Ba2Ca2LiZn (Amm2) by BEEF-vdW => N(E) within ~0.2 eV of EF 1.065 states/eV per atom
gallium(III) nitride (R3m) by PBEsol => electron effective mass 0.16 m_e [measured: GaN (wurtzite, P63mc): electron mass = 0.2 m_e (300 K)]
AuBi (Cmmm), on the lattice of AuIn by LDA => calculated bandgap energy 0.00 eV
HfNa2PbSe4 (P2/m) by LDA (remark: doubtful: it includes the strain energy of another functional's geometry) => E_form -1.06 eV/atom